transition-state theory on PBEsol predicts that a single adsorbed Al atom on Al(111) surface-alloyed with Co to 25% of the top layer (remark: not checked against measurements; a lower route may have been missed; the adatom is partly embedded, or the surface buckles under it; the clean slab's structure differs between functionals; the added element's arrangement is assumed; the prefactor is assumed, and may be tenfold off) has a rate per path of exchange with a surface atom (25 °C) of 1.9e-08 s⁻¹, a rate per path of exchange with a surface atom (100 °C) of 0.00026 s⁻¹, a rate per path of exchange with a surface atom (250 °C) of 13 s⁻¹ and a rate per path of exchange with a surface atom (400 °C) of 5300 s⁻¹.

transition-state theory on r2SCAN+rVV10 predicts that a single W adatom on the Mo(110) surface whose outermost layer is one-quarter Ga (remark: not checked against measurements; the added element's arrangement is assumed; the prefactor is assumed, and may be tenfold off) has a rate per path of exchange with a surface atom (25 °C) of 6.4e-07 s⁻¹, a rate per path of exchange with a surface atom (100 °C) of 0.0032 s⁻¹, a rate per path of exchange with a surface atom (250 °C) of 51 s⁻¹ and a rate per path of exchange with a surface atom (400 °C) of 11000 s⁻¹.

transition-state theory on RPBE with r2SCAN+rVV10's prefactor predicts that a single Cu adatom on Ta(110) with Mg in a quarter of its top layer (remark: not checked against measurements; the added element's arrangement is assumed; the prefactor is assumed, and may be tenfold off) has a rate per path of exchange with a surface atom (25 °C) of 3e-05 s⁻¹, a rate per path of exchange with a surface atom (100 °C) of 0.077 s⁻¹, a rate per path of exchange with a surface atom (250 °C) of 590 s⁻¹ and a rate per path of exchange with a surface atom (400 °C) of 84000 s⁻¹.

transition-state theory on PBEsol with r2SCAN+rVV10's prefactor predicts that a lone W adatom on 3% biaxially compressed Cu(110) (remark: not checked against measurements; the adatom is metastable, as it's lower once it enters or rearranges the surface; the adatom is partly embedded, or the surface buckles under it; the prefactor is assumed, and may be tenfold off; only a scale, as the barrier is under 3 kT) has a rate per path of exchange with a surface atom (400 °C) of 4e+11 s⁻¹.

transition-state theory on RPBE with PBEsol's prefactor gives a single Co adatom on a single pseudomorphic layer of Cu on Rh(111) (remark: not checked against measurements; the added element's arrangement is assumed; the prefactor is assumed, and may be tenfold off) a rate per path of exchange with a surface atom (25 °C) of 1100 s⁻¹, a rate per path of exchange with a surface atom (100 °C) of 83000 s⁻¹, a rate per path of exchange with a surface atom (250 °C) of 1.2e+07 s⁻¹ and a rate per path of exchange with a surface atom (400 °C) of 1.9e+08 s⁻¹.